Compound; Space group; Method; Result
orthorhombic Eu2Ta2O7; Cmcm, #63; DFT-r2SCAN; "O 2p orbital occupancy per atom 4.9; normalized first moment of the occupied O 2p projected density of states about E_F -5.90 eV"
monoclinic Sr6Ag2S; P2_1/c, #14; DFT-r2SCAN; "Ag 4d orbital occupancy per atom 9.9; normalized first moment of the occupied Ag 4d projected density of states about E_F -4.91 eV; S 3p orbital occupancy per atom 5.5; normalized first moment of the occupied S 3p projected density of states about E_F -4.23 eV"
orthorhombic YZrSi2; Amm2, #38; DFT-r2SCAN; "Y 4d orbital occupancy per atom 2.4; normalized first moment of the occupied Y 4d projected density of states about E_F -2.32 eV; Zr 4d orbital occupancy per atom 3.1; normalized first moment of the occupied Zr 4d projected density of states about E_F -1.91 eV; Si 3p orbital occupancy per atom 2.9; normalized first moment of the occupied Si 3p projected density of states about E_F -3.28 eV"
trigonal K3CaMn2Cl9; P-3m1, #164; r2SCAN+U+rVV10; "K 3p orbital occupancy per atom 6.0; DOS-weighted average of E − E_VBM over occupied K 3p states -12.32 eV; Mn 3d orbital occupancy per atom 5.2; DOS-weighted average of E − E_VBM over occupied Mn 3d states -2.40 eV; Cl 3p orbital occupancy per atom 5.7; DOS-weighted average of E − E_VBM over occupied Cl 3p states -1.89 eV"
tetragonal Ba2Pt4In3Sn; P-4m2, #115; DFT-r2SCAN; "Ba 5p orbital occupancy per atom 6.0; normalized first moment of the occupied Ba 5p projected density of states about E_F -13.48 eV; Pt 5d orbital occupancy per atom 9.2; normalized first moment of the occupied Pt 5d projected density of states about E_F -2.96 eV; In 5s orbital occupancy per atom 1.4; normalized first moment of the occupied In 5s projected density of states about E_F -5.65 eV"
Cs2WCl4F2; C2/m; r2SCAN+U+rVV10; "F 2p orbital occupancy per atom 5.6; DOS-weighted average of E − E_VBM over occupied F 2p states -4.75 eV"
rhombohedral NaMgFe(SO4)3; R-3, #148; r2SCAN+U; "Fe 3d orbital occupancy per atom 5.6; DOS-weighted average of E − E_VBM over occupied Fe 3d states -6.13 eV; S 3p orbital occupancy per atom 1.2; DOS-weighted average of E − E_VBM over occupied S 3p states -6.31 eV; O 2p orbital occupancy per atom 5.0; DOS-weighted average of E − E_VBM over occupied O 2p states -3.07 eV"
rhombohedral PdPtCuAg; R3m, #160; DFT-r2SCAN; "Ag 4d orbital occupancy per atom 9.9; normalized first moment of the occupied Ag 4d projected density of states about E_F -4.60 eV"
trigonal CaGaNpCl6; P-31c, #163; r2SCAN+U; "Ga 4s orbital occupancy per atom 2.0; DOS-weighted average of E − E_VBM over occupied Ga 4s states -3.25 eV; Ga 4p orbital occupancy per atom 0.7; Np 6d orbital occupancy per atom 1.6; Np 5f orbital occupancy per atom 4.2; DOS-weighted average of E − E_VBM over occupied Np 5f states -0.23 eV"
rhombohedral Cm6ZrO12; R-3, #148; DFT-r2SCAN; "Cm 6d electron count per atom (filled states) 1.2; mean energy of the occupied curium 6d states measured from E_F -3.57 eV; Cm 5f electron count per atom (filled states) 7.0; mean energy of the occupied curium 5f states measured from E_F -1.60 eV; Zr 4d orbital occupancy per atom 1.7; normalized first moment of the occupied Zr 4d projected density of states about E_F -3.82 eV"
hexagonal PuNiGa; P-62m, #189; DFT-r2SCAN; "Ga 4s orbital occupancy per atom 1.0; normalized first moment of the occupied Ga 4s projected density of states about E_F -6.59 eV; Ga 4p orbital occupancy per atom 2.0; normalized first moment of the occupied Ga 4p projected density of states about E_F -2.77 eV"
monoclinic HgOsCl6; C2/c, #15; r2SCAN+rVV10; "Hg 5d orbital occupancy per atom 10; DOS-weighted average of E − E_VBM over occupied Hg 5d states -6.29 eV; Os 5d orbital occupancy per atom 6.0; DOS-weighted average of E − E_VBM over occupied Os 5d states -3.34 eV; Cl 3p orbital occupancy per atom 5.4; DOS-weighted average of E − E_VBM over occupied Cl 3p states -3.09 eV"
trigonal Cs3AgTe2O8; P-3m1, #164; DFT-r2SCAN; "Cs 5p orbital occupancy per atom 5.9; DOS-weighted average of E − E_VBM over occupied Cs 5p states -6.31 eV; Ag 4d orbital occupancy per atom 9.9; DOS-weighted average of E − E_VBM over occupied Ag 4d states -0.90 eV; Te 5s orbital occupancy per atom 0.7; DOS-weighted average of E − E_VBM over occupied Te 5s states -8.51 eV"
SrCaGe2N4; I-4; DFT-r2SCAN; "Ge 4s orbital occupancy per atom 1.0; DOS-weighted average of E − E_VBM over occupied Ge 4s states -10.35 eV; Ge 4p orbital occupancy per atom 1.3; DOS-weighted average of E − E_VBM over occupied Ge 4p states -3.81 eV; N 2p orbital occupancy per atom 4.5; DOS-weighted average of E − E_VBM over occupied N 2p states -2.14 eV"
orthorhombic MnPdAs; Pnma, #62; DFT-r2SCAN; "Mn 3d orbital occupancy per atom 5.5; normalized first moment of the occupied Mn 3d projected density of states about E_F -3.56 eV; Pd 4d orbital occupancy per atom 9.2; normalized first moment of the occupied Pd 4d projected density of states about E_F -3.66 eV; As 4s orbital occupancy per atom 1.7; normalized first moment of the occupied As 4s projected density of states about E_F -12.01 eV"
monoclinic RbRh3S5; C2/m, #12; DFT-r2SCAN; "Rb 4p orbital occupancy per atom 6.0; DOS-weighted average of E − E_VBM over occupied Rb 4p states -11.64 eV; Rh 4d orbital occupancy per atom 7.8; DOS-weighted average of E − E_VBM over occupied Rh 4d states -2.88 eV; S 3p orbital occupancy per atom 4.5; DOS-weighted average of E − E_VBM over occupied S 3p states -3.83 eV"
orthorhombic TiMnCo; Imma, #74; DFT-r2SCAN; "Ti 3d orbital occupancy per atom 2.9; normalized first moment of the occupied Ti 3d projected density of states about E_F -1.94 eV; Mn 3d orbital occupancy per atom 5.8; normalized first moment of the occupied Mn 3d projected density of states about E_F -2.45 eV; Co 3d orbital occupancy per atom 7.8; normalized first moment of the occupied Co 3d projected density of states about E_F -2.59 eV"
C12H10Cl2N6S2Zn; C2/c; r2SCAN+rVV10; "H 1s orbital occupancy per atom 0.6; DOS-weighted average of E − E_VBM over occupied H 1s states -6.35 eV; S 3p orbital occupancy per atom 3.1; DOS-weighted average of E − E_VBM over occupied S 3p states -4.27 eV; Cl 3p orbital occupancy per atom 5.7; DOS-weighted average of E − E_VBM over occupied Cl 3p states -1.88 eV"
Y3Zn2Al; P-3m1; DFT-r2SCAN; "Y 4d orbital occupancy per atom 2.4; normalized first moment of the occupied Y 4d projected density of states about E_F -1.77 eV; Zn 3d orbital occupancy per atom 9.9; normalized first moment of the occupied Zn 3d projected density of states about E_F -7.19 eV; Al 3p orbital occupancy per atom 2.6; normalized first moment of the occupied Al 3p projected density of states about E_F -1.77 eV"
CmP3O9; C2221; DFT-r2SCAN; "Cm 6d electron count per atom (filled states) 1.1; center of gravity of occupied Cm 6d states relative to the valence band edge E_v -4.14 eV; Cm 5f electron count per atom (filled states) 7.1; center of gravity of occupied Cm 5f states relative to the valence band edge E_v -0.43 eV; P 3p orbital occupancy per atom 1.1; DOS-weighted average of E − E_VBM over occupied P 3p states -6.34 eV"
cubic PtCuZnAl; F-43m, #216; DFT-r2SCAN; "Pt 5d orbital occupancy per atom 9.2; normalized first moment of the occupied Pt 5d projected density of states about E_F -4.15 eV; Cu 3d orbital occupancy per atom 9.8; normalized first moment of the occupied Cu 3d projected density of states about E_F -3.56 eV; Zn 3d orbital occupancy per atom 10; normalized first moment of the occupied Zn 3d projected density of states about E_F -7.86 eV"
C10H16BrN2S4Sb; P-1; r2SCAN+rVV10; "Sb 5p orbital occupancy per atom 2.1; DOS-weighted average of E − E_VBM over occupied Sb 5p states -2.93 eV; C 2p orbital occupancy per atom 2.8; DOS-weighted average of E − E_VBM over occupied C 2p states -5.02 eV; S 3p orbital occupancy per atom 4.2; DOS-weighted average of E − E_VBM over occupied S 3p states -2.21 eV"
tetragonal MnCoZn2; I4/mmm, #139; DFT-r2SCAN; "Mn 3d orbital occupancy per atom 5.8; normalized first moment of the occupied Mn 3d projected density of states about E_F -2.56 eV; Co 3d orbital occupancy per atom 8.0; normalized first moment of the occupied Co 3d projected density of states about E_F -2.04 eV; Zn 3d orbital occupancy per atom 10; normalized first moment of the occupied Zn 3d projected density of states about E_F -7.62 eV"
orthorhombic Ca5Rh; Pnma, #62; DFT-r2SCAN; "Rh 4d orbital occupancy per atom 9.1; normalized first moment of the occupied Rh 4d projected density of states about E_F -1.89 eV"